DFT results

HfWTi2O8 (Pm), under uniaxial strain of -4.5% in the [100] direction, other dimensions fixed
functional: GGA-PBEsol
density of states within about 0.4 eV of the Fermi energy: 0.460 states/eV per atom
strain energy per atom: 20.47 meV/atom
uniaxial tensile stress (negative in compression): -12.02 GPa

Co15Al4 (P4/mmm), -2% biaxial strain in the (001) plane
functional: GGA-PBEsol
density of states within about 0.4 eV of the Fermi energy: 1.450 states/eV per atom
spin polarisation of the electronic states near the Fermi level: -65.65 %
largest atomic spin magnetic moment: 1.802 μB
strain energy per atom: 1.717 meV/atom
mean biaxial stress (tension positive): -1.358 GPa

PdNi2 (Immm), magnetic ordering: ferromagnetic
functional: GGA-PBEsol
density of states within about 0.4 eV of the Fermi energy: 1.542 states/eV per atom
spin polarisation of the electronic states near the Fermi level: -67.98 %
largest atomic spin magnetic moment: 0.745 μB

SnZrNb2S8 (P3m1), +1.6% biaxial strain in the (0001) plane, other dimensions held
functional: PBE+D3(BJ)
density of states within about 0.4 eV of the Fermi energy: 0.367 states/eV per atom
strain energy per atom: 5.666 meV/atom
mean biaxial stress (tension positive): 2.693 GPa

Cu2AsBr (P3m1)
functional: PBE+D3(BJ)
density of states within about 0.4 eV of the Fermi energy: 0.413 states/eV per atom

WTiRu2O8 (P2/m)
functional: GGA-PBE
density of states within about 0.4 eV of the Fermi energy: 0.559 states/eV per atom

rhombohedral Sb (R-3m), started as R-3m
functional: r²SCAN+D3(BJ)
remark: doubtful
density of states within about 0.4 eV of the Fermi energy: 0.179 states/eV per atom

Fe2Mo (P6_3/mmc)
functional: GGA-PBE
remark: doubtful
density of states within about 0.4 eV of the Fermi energy: 1.200 states/eV per atom
spin polarisation of the electronic states near the Fermi level: 10.34 %
largest atomic spin magnetic moment: 1.203 μB